{"compound": "Al(C2H5)2(acac) adsorbed on Al/Co-terminated CoAl(110)", "system": "acac: acetylacetonate", "method": "rev-vdW-DF2", "remark": "the program warned about an electronic state", "shortest bond from adsorbate H to surface Co [Å]": 1.77, "shortest bond from adsorbate C to surface Co [Å]": 2.01, "shortest bond from adsorbate C to surface Al [Å]": 2.49, "shortest bond from adsorbate O to surface Al [Å]": 1.90, "Al-C bond length within the adsorbate [Å]": 1.97, "longest C-C bond length within the adsorbate [Å]": 1.54}
{"compound": "atomic H adsorbed on bare CoSi2(111), ending in a Si-Co-Si trilayer", "system": "0.91 adsorbates per nm²", "method": "r²SCAN+rVV10", "shortest bond from adsorbate H to surface Co [Å]": 1.59}